Computed values

Task: estimate the DFT-PBEsol result for Zr6SnGeSi2 (Amm2).
Answer: V/N 19.4 Å³/atom

Task: estimate the PBEsol+D3 result for a (010) film of Ag2AlF5 (thickness: approx. 14 Å, indexing: ordered cell, substitution: Br for outermost F).
Answer: conduction band minimum below the vacuum level 5.77 eV

Task: estimate the GLLB-SC result for the As_P defect in Ag2CuPS4 (I-4) (substitution level 1/4).
Answer: computed maximum gap around the Fermi energy 1.824 eV and computed E_gap (HOMO-LUMO) 1.824 eV

Q: What does PET-OMat-S (machine-learned potential) give for the V_Te× defect (site 3 of 3) in Pb4Cd2Se3Te3 (Cm) (supercell size: 36 atoms, reference: pure elements)?
A: The defect formation enthalpy ΔHf is 1.45 eV.

Q: What does r2SCAN+D3(BJ)-ATM give for Ca2AlSi (Amm2)?
A: The V/N is 25.6 Å³/atom.

Q: What does DFT-PBEsol give for Tl4Cr2F2ICl5 (C2/m)?
A: The net magnetic moment μ is 0.56 μB/atom.

Task: estimate the vdW-DF2 result for Se substituting for As in CrAs2 (Pnn2) (1 in 24) (remark: doubtful: it includes the strain energy of another functional's geometry).
Answer: substitution energy -0.53 eV

Q: What does HISS give for Y4N2S2Se (C2/m)?
A: The computed energy band gap is 2.70 eV.

Q: What does DFT-PBEsol give for the Re_Si defect in ThSi2-type YSi2 (I4_1/amd) (substitution level 1/20)?
A: The N(E) within ~0.4 eV of EF is 0.463 states/eV per atom.

Q: What does DFT-PBEsol give for the (0001) Mg2RuIn surface (P6_3/mmc) (4.2-Å-thick slab)?
A: The surface formation energy is 1.06 J m⁻².

Task: estimate the MEAM (force field) result for the (001) Fe2Al3 surface (I4/mmm) (21.4-Å-thick slab).
Answer: surface formation energy 1.31 J m⁻²

Q: What does DFT-r2SCAN give for MoGeO2 (R-3m)?
A: The V/N is 11.8 Å³/atom.

Q: What does DFT-r2SCAN give for a neutral Ga vacancy (site 1 of 4) in CdGa5Al5O16 (Cm) (27-atom cell, from the pure elements)?
A: The defect formation enthalpy ΔHf is 9.19 eV.

Q: What does HSEsol give for the (010) TlF3 surface (Pnma) (10.6-Å-thick slab)?
A: The valence band maximum below the vacuum level is 11.08 eV.

Task: estimate the HSEsol result for the (0001) Ir2Rh surface (P-3m1) (6.6-Å-thick slab).
Answer: work function φ 5.42 eV

Q: What does DFT-r2SCAN give for the (0001) Ti2W3 surface (R-3m) (4.6-Å-thick slab)?
A: The work function φ is 3.51 eV.